First-principles data

With r2SCAN, we obtain for the (102) facet of ordered In0.25Ga0.75N [I-42m, no. 121] an IP of 5.7 eV. With r2SCAN+U, we obtain for the (001) facet of V4Nb6TiO14 [C2/c, no. 15] an IP of 2.8 eV. Calculations on the (10-14) surface of CsDyS2 [R-3m] with r2SCAN+rVV10 (remark: 4f levels left out) yield an IP of 4.5 eV. With r2SCAN, we obtain for the (111) facet of IrNaCs2F6 [Fm-3m, no. 225] an IP of 3.3 eV. Calculations on the (10-1) facet of ordered Sr0.5Ca0.5O2 [C2, no. 5] with r2SCAN yield an IP of 4.7 eV. With r2SCAN, we obtain for the (001) surface of Ge17Se3 [Pmma] an IP of 4.6 eV. With r2SCAN+rVV10, we obtain for the (001) facet of CoGeTe [Pbca, no. 61] (spin-unpolarized) an IP of 5.1 eV. With r2SCAN, we obtain for the (100) surface of GaAl2P3 [Amm2] an IP of 5.5 eV. Calculations on the (0001) facet of HfI2 [P63/mmc, no. 194] with r2SCAN+rVV10 yield an IP of 3.3 eV. With PBEsol, we obtain for the (21-31) facet of GaLa3O6 [R-3, no. 148] an IP of 4.8 eV. Calculations on the (10-11) facet of BeMg2N2 [R-3m, no. 166] with r2SCAN yield an IP of 4.3 eV. With r2SCAN, we obtain for the (0001) facet of ZnGeTeO6 [P312, no. 149] an IP of 7.9 eV.